Simulation summary

| crystal | space group | case | theory | result | measured |
|---|---|---|---|---|---|
| AlPtSr2 | R3m, no. 160 | biaxial ε_∥ = +2.4%, (0001) plane | r²SCAN | lattice constant a 4.439 Å; unit-cell edge length c 24.58 Å; volumetric mass density 4.718 g/cm³; mean nearest-neighbour distance 2.934 Å; minimum first-shell distance around Al 2.563 Å; longest Al–neighbour distance in the first coordination sphere 2.563 Å | - |
| WCuRbO4 | I-4, no. 82 | biaxial ε_∥ = -3%, (001) plane | HSE06 | lattice constant a 5.738 Å; volumetric mass density 4.863 g/cm³; mean nearest-neighbour distance 1.975 Å; minimum first-shell distance around Rb 2.874 Å | - |
| SnZrO3 | Amm2 | +0.5% biaxial strain in the (010) plane | HSE06 | lattice constant a 4.085 Å; unit cell dimension b 5.876 Å; unit-cell edge length c 6.065 Å; volumetric mass density 5.884 g/cm³; mean nearest-neighbour distance 2.045 Å; minimum first-shell distance around O 2.001 Å | - |
| CaO | - | - | HSE06 | lattice constant a 4.798 Å; volumetric mass density 3.372 g/cm³; mean nearest-neighbour distance 2.399 Å; minimum first-shell distance around O 2.399 Å; longest O–neighbour distance in the first coordination sphere 2.399 Å | a = 4.811 Å (cubic, powder, phase in biochar gasified at 700 C, XRD Rietveld refinement), density = 3300 kg/m³ (cubic, 293 K) |
| Sc2Si4O11 | P-1, no. 2 | P = 1.5 GPa | r2SCAN+D3(BJ) | lattice constant a 5.264 Å; unit cell dimension b 5.274 Å; unit-cell edge length c 9.667 Å; volumetric mass density 2.653 g/cm³; mean nearest-neighbour distance 1.661 Å; minimum first-shell distance around O 1.619 Å | - |
| SiO2 | P6_322, no. 182 | uniaxial [1-100] strain of -1% | HSE06 | lattice constant a 5.051 Å; unit-cell edge length c 8.563 Å; volumetric mass density 2.102 g/cm³; mean nearest-neighbour distance 1.604 Å; minimum first-shell distance around O 1.601 Å; longest O–neighbour distance in the first coordination sphere 1.608 Å | unstrained SiO2 (phase not stated): density = 2.65 g/cm³ (crystalline); unstrained SiO2 (β-tridymite (intermediate), P6322): a = 5.01 Å |
| Ni3TiSiGe | P-6m2, no. 187 | - | r²SCAN | lattice constant a 4.148 Å; unit-cell edge length c 5.009 Å; volumetric mass density 7.223 g/cm³; mean nearest-neighbour distance 2.412 Å; minimum first-shell distance around Ge 2.395 Å; longest Ge–neighbour distance in the first coordination sphere 2.716 Å | - |
| BiAuCa | P6_3mc, no. 186 | biaxial ε_∥ = +3%, (0001) plane | r²SCAN | lattice constant a 4.953 Å; unit-cell edge length c 7.709 Å; volumetric mass density 9.046 g/cm³; mean nearest-neighbour distance 3.032 Å; minimum first-shell distance around Au 2.981 Å; longest Au–neighbour distance in the first coordination sphere 3.133 Å | - |
| AlPdAg5 | P1, no. 1 | P = 4 GPa | r²SCAN | lattice constant a 4.796 Å; unit cell dimension b 4.939 Å; unit-cell edge length c 4.963 Å; volumetric mass density 9.962 g/cm³; mean nearest-neighbour distance 2.738 Å; minimum first-shell distance around Pd 2.681 Å | - |
| beta-Be3N2 | - | biaxial ε_∥ = +3%, (0001) plane | HSE06 | lattice constant a 2.915 Å; unit-cell edge length c 9.601 Å; volumetric mass density 2.588 g/cm³; mean nearest-neighbour distance 1.695 Å; minimum first-shell distance around N 1.651 Å; longest N–neighbour distance in the first coordination sphere 1.842 Å | unstrained Be3N2 (hexagonal high-temperature form, P63/mmc): a = 2.841, c = 9.693 Å; unstrained Be3N2 (β, hexagonal, P63/mmc): density = 2.71 g/cm³ (theoretical density) |
| Rh4SmLaSi4 | Cmmm, no. 65 | biaxial ε_∥ = +0.5%, (010) plane | PBEsol | lattice constant a 5.788 Å; unit cell dimension b 10.11 Å; unit-cell edge length c 5.787 Å; volumetric mass density 7.973 g/cm³; mean nearest-neighbour distance 2.549 Å; minimum first-shell distance around Rh 2.394 Å | - |
| AuCuV10 | C2/m, no. 12 | - | r²SCAN | lattice constant a 8.711 Å; unit cell dimension b 6.063 Å; unit-cell edge length c 6.468 Å; volumetric mass density 7.946 g/cm³; mean nearest-neighbour distance 2.487 Å; conventional-cell β 109.6 ° | - |
| Mg3HfRh8 | P3m1 | - | r²SCAN | lattice constant a 5.113 Å; unit-cell edge length c 8.376 Å; volumetric mass density 9.409 g/cm³; mean nearest-neighbour distance 2.657 Å | - |
| W5AlN6 | P3m1 | - | r²SCAN | lattice constant a 2.936 Å; unit-cell edge length c 18.48 Å; volumetric mass density 12.40 g/cm³; mean nearest-neighbour distance 1.946 Å | - |
| TiMg2O4 | Imma, no. 74 | biaxial ε_∥ = -1.6%, (010) plane | HSE06 | lattice constant a 5.778 Å; unit cell dimension b 12.17 Å; unit-cell edge length c 8.313 Å; volumetric mass density 3.648 g/cm³; mean nearest-neighbour distance 1.888 Å; minimum first-shell distance around Ti 1.794 Å | unstrained TiMg2O4 (Fd-3m): density = 3.52 g/cm³ (single crystal, synthetic octahedral crystals, specific gravity) |
| Bi4SeSTe4 | Pm, no. 6 | - | HSE06+D3 | lattice constant a 7.390 Å; unit cell dimension b 4.277 Å; unit-cell edge length c 10.51 Å; volumetric mass density 7.455 g/cm³; mean nearest-neighbour distance 2.920 Å | - |